DFT results

formula; system; method; remark; result
amorphous InGaZnO_x (In/Ga/Zn molar ratio 1/1/4); "O atom (bonded to 2 In and 2 Zn; 2.95 Å from the defect) at interstitial H (charge +1; as a hydroxyl; nearest metals Zn at 2.4 Å, Zn at 2.5 Å, Zn at 2.5 Å, Zn at 2.7 Å and In at 3.2 Å)"; HSE06 on r2SCAN geometries; "such values missed their lab check; a learned potential made the glass"; ¹⁷O C_Q 2.16 MHz
In2O3 in the amorphous phase; O atom (bonded to 4 In at 2.09 to 2.31 Å), pristine, quenched model 7; HSE06 on r2SCAN geometries; "such values missed their lab check; a learned potential made the glass"; ¹⁷O C_Q 3.13 MHz
a-GaZnO (Ga:Zn = 1:2); O atom (bonded to 3 Ga at 1.87 to 1.91 Å), pristine, quenched model 3; r²SCAN; "such values missed their lab check; a learned potential made the glass"; "¹⁷O C_Q 5.85 MHz; EFG asymmetry parameter η 0.41"
amorphous InGaZnO_x (In/Ga/Zn molar ratio 1/4/1); "O atom (bonded to 2 Ga and 1 Zn; 2.89 Å from the defect) at an O vacancy holding one H (charge -1; as H on metal; the missing O was bonded to 1 In, 1 Ga and 2 Zn; nearest metals Zn at 1.9 Å, Zn at 2.0 Å, Ga at 2.2 Å, In at 2.2 Å and Ga at 3.4 Å)"; LAK on r2SCAN geometries; "such values missed their lab check; a learned potential made the glass; metals trap two of the electrons, and in HSE06 such forms are almost never as stable as charge +1; includes a lasting rearrangement of the glass"; ¹⁷O C_Q 3.57 MHz
a-InGaO (In:Ga = 2:1); O atom (bonded to 3 In and 1 Ga at 1.83 to 2.26 Å) (the lower in coupling of 2 such), pristine, quenched model 3; HSE06 on r2SCAN geometries; "such values missed their lab check; a learned potential made the glass"; ¹⁷O C_Q -3.37 MHz
amorphous In-Ga oxide (In:Ga = 1:5); O atom (bonded to 1 In and 2 Ga at 1.81 to 2.05 Å), defect-free, quenched sample 4; r²SCAN; "such values missed their lab check; a learned potential made the glass"; "¹⁷O C_Q 6.06 MHz; EFG asymmetry parameter η 0.64"
amorphous InGaZnO_x (In/Ga/Zn molar ratio 2/3/1); "O atom (bonded to 2 In and 1 Ga; 2.56 Å from the defect) at an O vacancy with one H 4.2 Å away (charge -1; as H on metal; the missing O was bonded to 2 In and 2 Ga; the metals nearest to the vacant site are In at 1.6 Å, Zn at 1.8 Å, Ga at 1.9 Å, Ga at 3.1 Å and Ga at 3.6 Å)"; HSE06 on r2SCAN geometries; "such values missed their lab check; a learned potential made the glass; it may ionize in a larger cell; metals trap two of the electrons, and in HSE06 such forms are almost never as stable as charge +1"; ¹⁷O C_Q 5.22 MHz
a-InZnO (In:Zn = 2:1); "O atom (bonded to 3 In; 3.81 Å from the defect) at an O vacancy (charge +2; the missing O was bonded to 2 In and 1 Zn; nearest metals In at 2.1 Å, Zn at 2.4 Å, In at 3.0 Å, Zn at 3.0 Å and In at 3.2 Å)"; HSE06 on r2SCAN geometries; "such values missed their lab check; a learned potential made the glass; includes a lasting rearrangement of the glass"; ¹⁷O C_Q 3.00 MHz
amorphous In-Ga-Zn oxide (In:Ga:Zn = 10:1:1); "O atom (bonded to 4 In; 3.25 Å from the defect) at interstitial H (charge -1; as a hydroxyl; nearest metals In at 2.7 Å, In at 2.8 Å, In at 2.8 Å, In at 3.0 Å and In at 3.0 Å)"; r²SCAN; "such values missed their lab check; a learned potential made the glass; metals trap two of the electrons, and in HSE06 such forms are almost never as stable as charge +1; includes a lasting rearrangement of the glass"; "¹⁷O C_Q 3.76 MHz; EFG asymmetry parameter η 0.76"
a-GaZnO (Ga:Zn = 2:1); "O atom (bonded to 2 Ga and 1 Zn; to 3 Ga and 1 Zn without the defect; 2.61 Å from the defect) at an O vacancy holding one H (charge +1; as H on metal; the missing O was bonded to 2 Ga and 1 Zn; nearest metals Ga at 1.7 Å, Zn at 2.0 Å, Ga at 2.5 Å, Zn at 2.9 Å and Ga at 3.1 Å)"; LAK on r2SCAN geometries; "such values missed their lab check; a learned potential made the glass; includes a lasting rearrangement of the glass"; ¹⁷O C_Q 5.26 MHz
a-InZnO (In:Zn = 5:1); "O atom (bonded to 2 In and 2 Zn; to 1 In and 2 Zn without the defect; 3.66 Å from the defect) at interstitial H (charge -1; as a hydroxyl; nearest metals In at 2.4 Å, Zn at 2.5 Å, In at 2.7 Å, In at 2.9 Å and In at 2.9 Å)"; HSE06 on r2SCAN geometries; "such values missed their lab check; a learned potential made the glass; it may ionize in a larger cell; metals trap two of the electrons, and in HSE06 such forms are almost never as stable as charge +1"; ¹⁷O C_Q 2.14 MHz
amorphous InGaZnO_x (In/Ga/Zn molar ratio 2/1/2); O atom (bonded to 2 In, 1 Ga and 1 Zn at 1.93 to 2.20 Å), pristine, quenched model 7; r²SCAN; "such values missed their lab check; a learned potential made the glass"; "¹⁷O C_Q -3.37 MHz; EFG asymmetry parameter η 0.39"
amorphous In-Zn oxide (In:Zn = 1:2); "O atom (bonded to 1 In and 3 Zn; 3.08 Å from the defect) at an O vacancy with one H 3.9 Å away (charge -1; as H on metal; the missing O was bonded to 1 In and 3 Zn; the metals nearest to the vacant site are In at 1.7 Å, Zn at 1.8 Å, In at 2.4 Å, In at 2.5 Å and Zn at 3.2 Å)"; r²SCAN; "such values missed their lab check; a learned potential made the glass; it may ionize in a larger cell; metals trap two of the electrons, and in HSE06 such forms are almost never as stable as charge +1; includes a lasting rearrangement of the glass"; "¹⁷O C_Q 2.34 MHz; EFG asymmetry parameter η 0.54"
a-InGaO (In:Ga = 1:1); "O atom (bonded to 2 In and 1 Ga; to 2 In and 2 Ga without the defect; 1.69 Å from the defect) at an O vacancy (charge +2; the missing O was bonded to 2 In and 1 Ga; nearest metals In at 1.9 Å, In at 2.3 Å, Ga at 2.6 Å, Ga at 3.1 Å and In at 3.2 Å)"; LAK on r2SCAN geometries; "such values missed their lab check; a learned potential made the glass"; ¹⁷O C_Q -1.59 MHz
non-crystalline InGaZnO4 formed by cooling at 3 kelvin per picosecond; "O atom (bonded to 3 Ga; 3.09 Å from the defect) at an O vacancy holding one H (charge -1; as H on metal; the missing O was bonded to 2 In and 1 Zn; nearest metals In at 1.8 Å, In at 1.9 Å, Zn at 2.2 Å, Ga at 3.3 Å and Zn at 3.5 Å)"; LAK on r2SCAN geometries; "such values missed their lab check; a learned potential made the glass; it may ionize in a larger cell; metals trap two of the electrons, and in HSE06 such forms are almost never as stable as charge +1"; ¹⁷O C_Q 4.89 MHz
Ga2O3 in the amorphous phase; "O atom (bonded to 3 Ga; 3.23 Å from the defect) at interstitial H (charge -1; as H on metal; nearest metals Ga at 1.6 Å, Ga at 1.8 Å, Ga at 3.3 Å, Ga at 3.3 Å and Ga at 3.4 Å)"; LAK on r2SCAN geometries; "such values missed their lab check; a learned potential made the glass; usually not the lowest form at this charge"; ¹⁷O C_Q 3.04 MHz
amorphous InGaZnO_x (In/Ga/Zn molar ratio 4/1/1); O atom (bonded to 2 Ga and 2 Zn at 1.83 to 2.41 Å), pristine, quenched model 5; r²SCAN; "such values missed their lab check; a learned potential made the glass"; "¹⁷O C_Q -3.96 MHz; EFG asymmetry parameter η 0.69"
amorphous In-Zn oxide (In:Zn = 1:1); "O atom (bonded to 1 In and 2 Zn; 2.96 Å from the defect) at interstitial H (charge +1; as a hydroxyl; nearest metals Zn at 2.5 Å, Zn at 2.6 Å, Zn at 2.6 Å, In at 2.6 Å and In at 2.8 Å)"; LAK on r2SCAN geometries; "such values missed their lab check; a learned potential made the glass"; ¹⁷O C_Q 3.94 MHz
amorphous In-Ga-Zn oxide (In:Ga:Zn = 3:1:1); "O atom (bonded to 2 In and 2 Ga; 3.39 Å from the defect) at an O vacancy holding two H (charge +2; as one H on metal and a hydroxyl; the missing O was bonded to 4 In; nearest metals In at 2.1 Å, In at 2.5 Å, In at 2.6 Å, In at 3.1 Å and In at 3.7 Å)"; HSE06 on r2SCAN geometries; "such values missed their lab check; a learned potential made the glass; the sign means little, as η is near 1"; ¹⁷O C_Q 1.37 MHz
amorphous In-Ga-Zn oxide (In:Ga:Zn = 3:2:1); "O atom (bonded to 2 In and 1 Ga; 2.79 Å from the defect) at an O vacancy holding one H (charge +1; as H on metal; the missing O was bonded to 1 In and 2 Ga; nearest metals Ga at 1.7 Å, Ga at 2.1 Å, In at 2.5 Å, Ga at 3.0 Å and Zn at 3.6 Å)"; HSE06 on r2SCAN geometries; "such values missed their lab check; a learned potential made the glass"; ¹⁷O C_Q 5.89 MHz
amorphous Ga-Zn oxide (Ga:Zn = 1:1); O atom (bonded to 2 Ga and 1 Zn at 1.83 to 2.05 Å), defect-free, quenched sample 3; HSE06 on r2SCAN geometries; "such values missed their lab check; a learned potential made the glass"; ¹⁷O C_Q 5.23 MHz
amorphous InGaZnO_x (In/Ga/Zn molar ratio 5/1/3); "O atom (bonded to 1 In and 3 Zn; 2.95 Å from the defect) at an O vacancy holding two H (charge +2; as one H on metal and a hydroxyl; the missing O was bonded to 2 In, 1 Ga and 1 Zn; nearest metals In at 2.2 Å, Zn at 2.2 Å, In at 2.3 Å, Ga at 2.3 Å and In at 3.4 Å)"; LAK on r2SCAN geometries; "such values missed their lab check; a learned potential made the glass"; ¹⁷O C_Q 1.43 MHz
amorphous In-Zn oxide (In:Zn = 1:3); "O atom (bonded to 4 Zn; 2.96 Å from the defect) at interstitial H (charge -1; as a hydroxyl; nearest metals Zn at 2.4 Å, Zn at 2.4 Å, Zn at 2.7 Å, Zn at 2.8 Å and Zn at 2.9 Å)"; LAK on r2SCAN geometries; "such values missed their lab check; a learned potential made the glass; it may ionize in a larger cell; metals trap two of the electrons, and in HSE06 such forms are almost never as stable as charge +1; includes a lasting rearrangement of the glass"; ¹⁷O C_Q -2.07 MHz
amorphous InGaZnO_x (In/Ga/Zn molar ratio 5/1/6); "O atom (bonded to 1 In, 1 Ga and 2 Zn; to 1 In and 3 Zn without the defect; 2.64 Å from the defect) at an O vacancy holding one H (charge -1; as H on metal; the missing O was bonded to 1 In, 1 Ga and 2 Zn; nearest metals Ga at 1.5 Å, Zn at 1.9 Å, In at 2.0 Å, Zn at 2.7 Å and Zn at 2.8 Å)"; HSE06 on r2SCAN geometries; "such values missed their lab check; a learned potential made the glass; it may ionize in a larger cell; metals trap two of the electrons, and in HSE06 such forms are almost never as stable as charge +1"; ¹⁷O C_Q -2.13 MHz
a-GaZnO (Ga:Zn = 1:5); "O atom (bonded to 2 Ga and 1 Zn; 3.69 Å from the defect) at interstitial H (charge -1; as H on metal; nearest metals Zn at 1.8 Å, Zn at 1.8 Å, Zn at 2.6 Å, Zn at 2.8 Å and Zn at 2.8 Å)"; LAK on r2SCAN geometries; "such values missed their lab check; a learned potential made the glass; usually not the lowest form at this charge; the sign means little, as η is near 1"; ¹⁷O C_Q 4.83 MHz
a-GaZnO (Ga:Zn = 5:1); O atom (bonded to 1 Ga and 2 Zn at 1.83 to 1.99 Å), pristine, quenched model 3; r²SCAN; "such values missed their lab check; a learned potential made the glass"; "¹⁷O C_Q 5.75 MHz; EFG asymmetry parameter η 0.45"
amorphous InGaZnO_x (In/Ga/Zn molar ratio 1/2/1); "O atom (bonded to 1 In, 1 Ga and 1 Zn; 1.64 Å from the defect) at an O vacancy holding two H (charge +2; as one H on metal and a hydroxyl; the missing O was bonded to 1 In, 1 Ga and 1 Zn; nearest metals Zn at 1.9 Å, Ga at 2.1 Å, In at 2.9 Å, Ga at 3.3 Å and Ga at 3.3 Å)"; r²SCAN; "such values missed their lab check; a learned potential made the glass"; "¹⁷O C_Q -4.14 MHz; EFG asymmetry parameter η 0.61"
a-InZnO (In:Zn = 1:5); "O atom (bonded to 1 In and 3 Zn; 2.86 Å from the defect) at interstitial H (charge -1; as a hydroxyl; nearest metals Zn at 2.3 Å, Zn at 2.3 Å, Zn at 2.5 Å, Zn at 2.5 Å and In at 2.6 Å)"; HSE06 on r2SCAN geometries; "such values missed their lab check; a learned potential made the glass; it may ionize in a larger cell; metals trap two of the electrons, and in HSE06 such forms are almost never as stable as charge +1"; ¹⁷O C_Q 2.70 MHz
amorphous In-Ga oxide (In:Ga = 1:2); "O atom (bonded to 1 In and 2 Ga; 3.35 Å from the defect) at interstitial H (charge -1; as H on metal; nearest metals Ga at 1.6 Å, Ga at 2.0 Å, Ga at 2.9 Å, Ga at 3.0 Å and In at 3.1 Å)"; r²SCAN; "such values missed their lab check; a learned potential made the glass; usually not the lowest form at this charge"; "¹⁷O C_Q 5.33 MHz; EFG asymmetry parameter η 0.65"
amorphous InGaZnO_x (In/Ga/Zn molar ratio 1/3/6); "O atom (bonded to 2 Ga and 1 Zn; 3.77 Å from the defect) at an O vacancy (charge +2; the missing O was bonded to 1 Ga and 3 Zn; nearest metals Zn at 2.3 Å, Zn at 2.5 Å, Zn at 2.6 Å, Ga at 2.8 Å and Zn at 3.2 Å)"; HSE06 on r2SCAN geometries; "such values missed their lab check; a learned potential made the glass; includes a lasting rearrangement of the glass"; ¹⁷O C_Q 5.14 MHz
amorphous InGaZnO_x (In/Ga/Zn molar ratio 4/2/3); "O atom (bonded to 3 In; 3.15 Å from the defect) at an O vacancy (charge 0; the missing O was bonded to 2 In and 1 Zn; nearest metals In at 1.8 Å, Zn at 2.0 Å, In at 2.1 Å, In at 3.5 Å and Ga at 3.5 Å)"; r²SCAN; "such values missed their lab check; a learned potential made the glass; the sign means little, as η is near 1"; "¹⁷O C_Q 3.30 MHz; EFG asymmetry parameter η 0.95"